First-principles data

| formula | space group | case | functional | result |
|---|---|---|---|---|
| La2Ni3IrSn4 | P-4m2, no. 115 | neutral lanthanum vacancy, 30-atom simulation cell | r2SCAN+rVV10+SOC | density of states N(E) averaged over approximately EF ± 0.4 eV 0.626 states/eV per atom |
| CrB-type tantalum monoboride | - | vanadium replacing tantalum, site fraction 1/14 | HISS+SOC | density of states N(E) averaged over approximately EF ± 0.4 eV 0.156 states/eV per atom |
| Sn5Ge6C | Cm, no. 8 | neutral tin antisite on the germanium site (site 5 of 6), 36-atom simulation cell | PBEsol | density of states N(E) averaged over approximately EF ± 0.4 eV 0.161 states/eV per atom |
| C40 titanium disilicide | - | - | vdW-DF-cx | density of states N(E) averaged over approximately EF ± 0.4 eV 0.419 states/eV per atom |
| Mg3Cu8In | P3m1, no. 156 | calcium replacing magnesium (next to 12 Cu, 1 In and 3 Mg), site fraction 1/9 | PBEsol | density of states N(E) averaged over approximately EF ± 0.4 eV 0.370 states/eV per atom |
| La4Te7 | Cmm2, no. 35 | neutral tellurium vacancy (5-fold site), 33-atom simulation cell | r2SCAN+D3(BJ)-ATM | density of states N(E) averaged over approximately EF ± 0.4 eV 0.275 states/eV per atom |
| Ta3W2Mo3 | R-3m, no. 166 | neutral interstitial boron atom, 32-atom simulation cell | r²SCAN | density of states N(E) averaged over approximately EF ± 0.4 eV 0.515 states/eV per atom |
| CaPtGe | P31m, no. 157 | neutral calcium antisite on the platinum site (next to 6 Ca and 3 Ge), 27-atom simulation cell | optB88-vdW | density of states N(E) averaged over approximately EF ± 0.4 eV 0.447 states/eV per atom |
| TaNbCu2Al2 | Amm2, no. 38 | neutral copper antisite on the aluminum site (next to 2 Al, 4 Cu, 3 Nb and 3 Ta), 36-atom simulation cell | HLE17 | density of states N(E) averaged over approximately EF ± 0.4 eV 0.768 states/eV per atom |
| CoNi7 | Fm-3m, no. 225 | neutral nickel vacancy (next to 12 Ni), 32-atom simulation cell | r²SCAN | density of states N(E) averaged over approximately EF ± 0.4 eV 1.084 states/eV per atom; spin polarization near the Fermi level -74.43 %; net spin magnetisation per cell 27.08 Bohr magnetons; largest single-site spin moment (m_max) 1.958 Bohr magnetons |
| Ca2Pd3AgSb4 | P-4m2 | - | LDA | density of states N(E) averaged over approximately EF ± 0.4 eV 0.399 states/eV per atom |
| W5Mo7 | P2/m | neutral C interstitial, 24-atom cell | HSE06 | density of states N(E) averaged over approximately EF ± 0.4 eV 0.454 states/eV per atom |
| ScHf6N8 | Fm-3m, no. 225 | neutral hafnium vacancy, 30-atom simulation cell | HSE12s | density of states N(E) averaged over approximately EF ± 0.4 eV 0.077 states/eV per atom |
| rhombohedral perovskite LaCuO3 | - | - | vdW-DF | density of states N(E) averaged over approximately EF ± 0.4 eV 0.318 states/eV per atom |
| Sc5GeTe5 | P-1, no. 2 | - | r²SCAN | density of states N(E) averaged over approximately EF ± 0.4 eV 0.306 states/eV per atom |
| L11 PtCu | R-3m | Fe substituting for Cu, 1 in 16 | PBEsol | density of states N(E) averaged over approximately EF ± 0.4 eV 0.586 states/eV per atom; spin polarization near the Fermi level -14.19 %; net spin magnetisation per cell 3.987 Bohr magnetons; largest single-site spin moment (m_max) 3.184 Bohr magnetons |